Calculated properties

According to GGA-PBEsol, Fe<sub>5</sub>BGe<sub>2</sub> (No. 140) (on the lattice of Fe5BSi2) has a single-crystal elastic constant C13 of 145.7 GPa, a single-crystal elastic constant C33 of 366.9 GPa, a single-crystal elastic constant C44 of 75.57 GPa, a largest atomic spin magnetic moment of 1.872 μB, a Voigt-Reuss-Hill Poisson ratio ν<sub>VRH</sub> of 0.316 and an aggregate compressional wave velocity V<sub>P</sub> of 6.647 km/s. At the MS-B86bl level, Sc<sub>2</sub>Ti<sub>6</sub>N (No. 225) (-3% uniaxial strain along [001]) shows a density of states N(E) averaged over approximately E<sub>F</sub> ± 0.2 eV of 1.239 states/eV per atom.